DFT results

[DFT (PBEsol)] calcium cadmium germanide (CaCdGe) [P-62m, no. 189]: rise of pressure for each kelvin at fixed volume and 300 K by PBEsol = 3.02 MPa/K
[rev-vdW-DF2] Hg2HfCl6 [P-1]: magnetic moment = 0.00 μB/atom